1. Ge_Ga near the a-Al₂O₃/a-InGa₃Zn₂O₈ interface, 0.6 Å into the amorphous InGa3Zn2O8 from interface 1, at a site bonded to 4 O: TASK (remark: one site in one model; shallow levels aren't counted) stable charge state across the a-InGa₃Zn₂O₈ band gap 1 e
2. Sn on Ga's site near the interface of amorphous HfO2 on amorphous InGa3Zn2O8, 2.6 Å into the amorphous InGa3Zn2O8 from interface 1, at a site bonded to 4 O: HISS (remark: one site in one model; shallow levels aren't counted) stable charge state across the a-InGa₃Zn₂O₈ band gap 1 e